DFT results

compound, space group, system, method, remark, result
Ba3VO5 (barium vanadium oxide), "P4/ncc, #130", -, r²SCAN+U, -, E_form -2.9 eV/atom
La3Mn2Sb3O14, "R-3m, #166", (10-11) surface, r²SCAN, may be polar, E_surf 1.1 J/m^2
Fe5Pt4, I4/mmm, (101) surface, r²SCAN, -, E_surf 2.1 J/m^2
SrCaSn intermetallic, "Pnma, #62", -, HSE06+D3, -, E_form -0.8 eV/atom